the molybdenum adatom on the silicon-terminated (112) face of MoSi<sub>2</sub> in the C11b structure (lowest-energy surface reconstruction found within the (1×1) cell) was studied in r2SCAN + transition-state theory with r2SCAN vibrations (remark: this method missed its lab check on pure metals' adatoms; a lower path may exist; may depend on the cell's size; uses lower magnetic states in which it wasn't relaxed; this form of the face wouldn't be stable in equilibrium; may not be converged with the cell's size), where its common logarithm of the surface mass-transport product δD (cm³/s) for diffusion along [11-1] in stoichiometric material at 100 °C equals -59.3, its common logarithm of the surface mass-transport product δD (cm³/s) for diffusion along [11-1] in stoichiometric material at 300 °C equals -41.5 and its common logarithm of the surface mass-transport product δD (cm³/s) for diffusion along [11-1] in stoichiometric material at 400 °C equals -36.5.